Calculated properties

We ran one-shot HSE06 on r²SCAN+rVV10 orbitals and geometries on an isolated slab of 7 cation layers cleaved from bulk rutile SnO2 (P42/mnm) along the (101) plane (clean surface) (remark: this method missed its lab check; the k-mesh can miss a band edge) and found that its ionisation energy (from the bulk band edge, mean of both faces) is 8.66 eV.
We ran HSE06 on r²SCAN geometries on the recoil ejection of OH from the surface of amorphous SiO2 with 1.4 free OH per nm² (kick along the outward normal to the group OH as a whole, which has 1 O-Si bond to the surface and whose O lies 0.11 Å below the highest atom, 1.45 nm² cell at 0 K) (remark: not checked against measurements; a learned potential made the glass) and found that its frozen-atom removal energy (to take neutral OH far away with every atom frozen) is 5.81 eV.
When an O atom (neighbours Zn at 1.87 Å (which has 4 O), In at 2.03 Å (4 O), In at 2.05 Å (5 O); 2.51 Å from the defect) at an O vacancy holding one H (charge +1; as H on metal; the missing O was bonded to 3 In; nearest metals In at 2.2 Å, In at 2.2 Å, In at 3.0 Å, Zn at 3.2 Å and In at 3.7 Å) in underdense amorphous InGaZnO4 of density 4.75 g/cm³ is calculated with HSE06 on r²SCAN geometries (remark: such values missed their lab check; a learned potential made the glass), the quadrupole coupling C_Q of ¹⁷O is 5.77 MHz and the field-gradient asymmetry η is 0.51.
When the reaction Hf(NMe2)4 → C8H23HfN4* + H* (by C-H scission; Hf(NMe2)4 = tetrakis(dimethylamido)hafnium) at a full inhibitor layer of methanesulfonic acid (bound by MeSO3H → CH3SO3* + ½ H2; 5.4 per nm²) on bare Cu(111) (1.48 nm² cell) is calculated with rev-vdW-DF2//r²SCAN+rVV10 (remark: not checked against measurements; an inhibitor lifts off the surface, over an unknown barrier; an unconfirmed saddle; includes a rearrangement of the surface; the inhibitors move aside, over an unknown barrier; the reference layer relaxed to a lower form), the transition-state energy (relative to the separated reactants) is 0.36 eV and the activation barrier (from the adsorbed state) is 0.90 eV.
When yttrium-site silicon (Si_Y) in YAG (Y3Al5O12) (μi = μi(pure element) for every species) is calculated with HSE06 (remark: a hybrid suits this metal reservoir poorly; not checked against measurements), the formation energy with Fermi level in mid gap is 5.86 eV, the most stable charge with Fermi level in mid gap is 1 e, the formation energy with Fermi level at valence band top (charge +1) is 2.71 eV and the formation energy with Fermi level at valence band top (charge -1) is 12.01 eV.
When gaseous CO (name: carbon monoxide) is calculated with binary-encounter-Bethe (BEB) theory on Hartree-Fock orbitals with an ωB97M-V threshold, the peak total electron-impact ionization cross section is 2.62 Å².
We ran HISS on an N vacancy near the SiO2/polar-Al0.25Ga0.75N interfaces (1.3 Å into the Al0.25Ga0.75N from interface 1, the metal face, (0001), of Al0.25Ga0.75N against SiO2, total charge +2, reaction: H in the N vacancy → the vacancy + H on a nearby anion) (remark: one path at one site in one model; may include a change elsewhere in the stack; not checked against measurements) and found that its forward barrier is 1.65 eV, its reverse barrier is 2.41 eV and its reaction energy (final less initial state) is -0.76 eV.
When gaseous H2CS (name: thioformaldehyde) is calculated with ωB97X-D3(BJ), the Hirshfeld charge on the C atom is -0.05 e, the Hirshfeld charge on the S atom is -0.08 e and the Hirshfeld charge on each H atom is 0.07 e.
When a Zn atom (bonded to 3 O and 1 H; to 4 O without the defect; 1.66 Å from the defect) at interstitial H (charge -1; as H on metal; nearest metals Zn at 1.6 Å, Zn at 1.7 Å, Zn at 2.9 Å, In at 2.9 Å and Ga at 3.0 Å) in amorphous oxide with a metal composition of In:Ga:Zn = 5:1:3 is calculated with r2SCAN (remark: not checked against measurements; a learned potential made the glass; usually not the lowest form at this charge; without the cell's charged background, about 0.2 eV higher per unit of positive charge; with the core hole its sign may differ), the initial-state Zn 1s binding-energy shift (relative to its element's mean in the defect-free film) is 0.32 eV and the initial-state Zn 1s binding-energy shift (relative to the same atom without the defect) is -0.33 eV.
When the silylation channel of the gas-phase NiCl2 + Si2H6 reaction leading to Ni(SiH3)Cl + SiH3Cl is calculated with transition-state theory with Eckart tunneling on PW6B95-D3(BJ)//ωB97X-D3(BJ) (ωB97X-V for some structures) (remark: not checked against measurements), the log10 of the rate constant in cm³ molecule⁻¹ s⁻¹ (100 °C, high-pressure limit) is -19.1, the log10 of the rate constant in cm³ molecule⁻¹ s⁻¹ (200 °C, high-pressure limit) is -17.9, the log10 of the rate constant in cm³ molecule⁻¹ s⁻¹ (300 °C, high-pressure limit) is -17.1 and the log10 of the rate constant in cm³ molecule⁻¹ s⁻¹ (400 °C, high-pressure limit) is -16.4.
When the gas-phase dissociative ionization e⁻ + AlMe2(CH2tBu) → AlMe2 + CH2tBu⁺ (rearranged) + 2 e⁻ is calculated with PBE0-D3(BJ)//ωB97X-D3(BJ) (remark: not checked against measurements), the thermochemical threshold energy at 0 K is 9.63 eV.
When one HF molecule on free-standing graphene with a six-atom hole (one ring) whose 6 rim atoms are replaced by O is calculated with HSE06-D3(BJ) on r²SCAN+rVV10 geometries (remark: r2SCAN+rVV10 missed its lab check on the few such cases measured; partly strain, at r2SCAN+rVV10's lattice constant; only a gas that has settled in a well meets a barrier), the energy relative to the free gas (at the transition state for passing through) is -0.081 eV.
When H migration by the interstitial mechanism in TiSi2 in Fddd (at the highest saddle for diffusion in three dimensions, H next to 2 Si and 1 Ti) is calculated with r2SCAN (remark: rough, from a coarse k-mesh), the relaxation volume is 3.2 Å³.
When the gas-phase ion-pair formation e⁻ + HfCp2H → HfCp2⁺ + H⁻ + e⁻ is calculated with PBE0-D3(BJ)//ωB97X-D3(BJ) (remark: not checked against measurements), the thermochemical threshold energy at 0 K is 7.95 eV.
We ran transition-state theory on RPBE//r²SCAN+rVV10 on the reaction Br* + H* → HBr(g) (recombinative desorption) at two bonded surface atoms (Si-Br and Si-H) on otherwise H-passivated Si(110) surface (1.25 nm² supercell) (remark: r2SCAN+rVV10 missed its lab check on barriers; the products lie above the transition state; the saddle may be that of another motion) and found that its log10 of the rate constant of crossing the barrier in s⁻¹ (400 °C) is -4.3, its log10 of the rate constant of crossing the barrier in s⁻¹ (600 °C) is -0.3, its log10 of the rate constant of crossing the barrier in s⁻¹ (800 °C) is 2.3 and its log10 of the rate constant of crossing the barrier in s⁻¹ (1000 °C) is 4.1.
We ran r²SCAN+rVV10 on the rutile polymorph of TiO2 ((001) thin film, -0.5% in-plane biaxial strain, P42/mnm structure, parent rutile axes a ≤ b) (remark: not checked against measurements) and found that its lattice constant a is 4.561 Å, its lattice constant b is 4.561 Å, its lattice constant c is 2.960 Å and its volume per formula unit is 30.79 Å³.